r2SCAN, at 300 K with vibrations run on Co4Sc3Ti (space group Im-3m) finished: equilibrium volume at 300 K (r2SCAN + phonons) = 15.06 Å³/atom